Calculated properties

We ran r²SCAN on Zn at a Σ = 13 (320)[001] symmetric tilt GB in face-centred cubic Cu (substituted for Cu where the boundary is most open, one solute atom per 0.69 nm² of grain boundary) (remark: this method missed its lab check) and found that its segregation energy from substitutional solution in bulk copper (negative when the solute is bound) is -0.18 eV.